Simulation summary

## monoclinic BaPt2Ge2 (No. 12)
r2SCAN results
unsigned quadrupole coupling constant (QCC) of Ge: 42.9 MHz
highest zero-field quadrupole resonance frequency of the Ge nuclei: 7.14 MHz